DFT results

Crystal; System; Functional; Calculated band gap [eV]
half-Heusler HfNiSi; at 2 GPa; DFT-HSE06; 0.94